Computed values

Compound, Space group, Method, Remark, Mean atomic volume [Å^3/atom]
monoclinic HfMnO4, "P2/c, monoclinic", CHGNet 0.3.0 (machine-learned potential), not the ground state, 11
cubic ordered Ta0.375Nb0.625, "Im-3m, cubic", SOGGA, -, 17
CdHg3Se2S2, Cmm2, GGA-PBEsol, -, 27
tetragonal Pt2Ni2Cu3Ru, "I4mm, tetragonal", r²SCAN, doubtful, 13